Simulation summary

(N2)_i in a-InZnO (In:Zn = 1:1) (molecular N2, no metal in the first coordination shell of either N, defect in the 0 state) was studied in r2SCAN (remark: a learned potential made the glass), where its d(N–N) equals 1.098 angstrom, its highest harmonic vibrational frequency of the defect atoms (host fixed) equals 2343 cm⁻¹ and its average Bader charge of those N atoms equals -0.06 e.
An Al dopant on a Zn site in wurtzite ZnO (charge state +1) was studied in HSE06, where its on-site force constant of Al along the softest direction equals 23.7 eV/Å², its Al self-force constant in the principal direction of intermediate stiffness equals 24.9 eV/Å² and its on-site force constant of Al along the stiffest direction equals 24.9 eV/Å².
Within PBE0-D3(BJ), the gas-phase reaction Mg(hmds)2 → Mg(hmds) + hmds (hmds: bis(trimethylsilyl)amido) (remark: not checked against measurements) is found to have a bond-breaking enthalpy at 298 K of 399.3 kJ mol⁻¹ and an entropy of reaction at 298 K and 1 bar of 180 J/(mol K).
Within r2SCAN+rVV10, a gain peak (mostly the Ge-H stretch of GeH bonded to three Si) in the infrared difference spectrum (after less before, reacting groups only, field normal to the surface, 20 cm-1 line width) of the step AsH3(g) → AsH2* + H* (at neighbouring atoms of two dimers in one row (bare Si and bare Ge)) on clean Si(001)-2×1 (2.4 nm² cell) (remark: not checked against measurements; this method's intensities are noisy on Si and Ge, and weak ones by twofold or more; the product may have lower forms) is found to have an increase in infrared intensity per cell (equivalent single line of the same height) of 15 km/mol.
gaseous Ni(EtCp) (name: (ethylcyclopentadienyl)nickel) was studied in B2GP-PLYP-D3(BJ)//ωB97X-D3(BJ) (remark: not checked against measurements; a ground state's spin is unsure), where its adiabatic EA equals 0.69 eV and its anion vertical detachment energy equals 0.91 eV.
the gas-phase dissociative electron attachment e⁻ + Ru(acac) → Ru + acac⁻ (acac: acetylacetonato) was studied in ωB97M-V//ωB97X-D3(BJ) (remark: not checked against measurements; a ground state's spin is unsure; an atom's spin-orbit lowering may be too small), where its thermodynamic threshold energy at 0 K equals 0.75 eV.
the gas-phase dissociative electron attachment e⁻ + Si(OH)2(OEt)2 → Si(OH)(OEt)2⁻ + OH was studied in r2SCAN-D4//ωB97X-D3(BJ) (remark: not checked against measurements), where its thermodynamic threshold energy at 0 K equals 4.40 eV.
A C atom (in C9H24HfN3; bonded to 3 H and C; 2.9 Å above the adsorbate-free surface's top heavy atom) of the adsorbed product of the step Hf(NEtMe)4 → Hf(NEtMe)3* + NEtMe* on clean α-Al2O3(0001) slab (surface concentration Γ = 0.73 nm⁻²) was studied in HSE06 ΔSCF on r2SCAN+rVV10 geometries (remark: not checked against measurements; the product may have lower forms), where its carbon 1s core-electron binding energy shift (ΔCEBE) from the C site with 3 H and one C as bonded neighbours in an isolated TEMAH molecule equals -1.18 eV.